Zr(NEtMe)4 adsorbed on Si(111), with one Cl on each top Si atom, coverage 0.65 per nm², intact by RPBE-D3//r2SCAN+rVV10 (remark: not checked against measurements; the gap nearly closes, so it's sensitive to the cell and method) -> ΔE_ads (negative means binding) -0.66 eV
RhF6 adsorbed on the Rh(111) surface precovered with 9.9 × 10^14 H atoms/cm², 1.01 nm² cell by r2SCAN+rVV10//rev-vdW-DF2 (remark: the same calculation in rev-vdW-DF2 missed its lab check on clean surfaces; the energy of spin polarization is rev-vdW-DF2's; the slab's lower magnetic state isn't used) -> binding energy to the surface (negative if bound) -4.51 eV, change in adsorbate binding energy from the clean surface (positive = weakened, negative = strengthened) 0.22 eV
1,3-cyclohexadiene adsorbed on Mo(110) precovered with 2.9 (CH3)3CN per nm², 1.75 nm² cell, chd: 1,3-cyclohexadiene by rev-vdW-DF2 (remark: this method missed its lab check on clean surfaces) -> binding energy to the surface (negative if bound) -1.40 eV
acetic acid adsorbed on hydroxylated tetragonal SrTiO3(001), SrO-ended, with 3.3 OH that bridge two Sr and 3.3 lattice OH per nm², coverage 0.83 per nm², intact by ωB97M-V//r2SCAN+rVV10 (remark: not checked against measurements; the real surface's reconstruction is left out; the surface is metastable, as it has a lower form; at best metastable, as a reacted form is lower in r2SCAN+rVV10; a bond of the surface opens) -> ΔE_ads (negative means binding) -1.38 eV
RuOF4 adsorbed on the Ru(0001) surface precovered with 11.8 × 10^14 F atoms/cm², 1.02 nm² cell by optB88-vdW//rev-vdW-DF2 (remark: the same calculation in rev-vdW-DF2 missed its lab check on clean surfaces) -> binding energy to the surface (negative if bound) -0.37 eV
Ir(acac)(CO)2 adsorbed on the Ir(100) surface, acac: acetylacetonate by RPBE//rev-vdW-DF2 (remark: the same calculation in rev-vdW-DF2 missed its lab check) -> binding energy to the surface (negative if bound) -1.04 eV, formation energy taking Ir(s), CH4(g), H2O(g) and H2(g) as the reference states 9.34 eV
Ta(NMe2)5 adsorbed on GaN(0001), with NH2 on three in four of the top Ga atoms and NH3 on the rest, coverage 0.95 per nm², intact by rev-vdW-DF2//r2SCAN+rVV10 (remark: not checked against measurements; the slab has an unscreened polarization field) -> ΔE_ads (negative means binding) -0.68 eV
adsorbed CF3 on amorphous Al2O3 at an OH coverage of 7.2 groups per nm², coverage 0.90 per nm², intact by RPBE-D3//r2SCAN+rVV10 (remark: not checked against measurements; one small patch, and a learned potential made the glass; the surface is metastable, as it has a lower form) -> ΔE_ads (negative means binding) -0.22 eV